First-principles data

HSE06@PBE run on BaPbHfSnO6 (P4/mmm), 2/2 superlattice finished: calculated band gap = 3.74 eV